Simulation summary

A random alloy of LaTi0.5Y0.5O3 in Pnma was studied in r2SCAN+U, where its mixing energy equals 30.7 meV/atom, its regular solution parameter Ω equals 0.613 eV per shared site, its spin magnetisation per atom equals 0.00 μB/atom, its density equals 6.07 g/cm3 and its V/V_Vegard − 1 equals 0.5 %.